Computed values

- ordered Ga0.125Al0.875N (#8), Er_Al, ordered alloy, Wyckoff position 2a, coordinated by 4 N at an average distance of 1.90 Å: r2SCAN Bader charge on Er for defect charge state q = 0 1.89 e